Computed values

| formula | symmetry | functional | elastic stiffness coefficient c44 [GPa] | Poisson's ratio (Voigt–Reuss–Hill average) | longitudinal wave speed cL in a polycrystal [km s⁻¹] | polycrystalline shear wave velocity [km s⁻¹] | Debye temperature from elastic constants [K] |
|---|---|---|---|---|---|---|---|
| Y2GeC | P63/mmc | SevenNet-l3i5 (machine-learned potential) | 52.05 | 0.272 | 5.143 | 2.878 | 346.9 |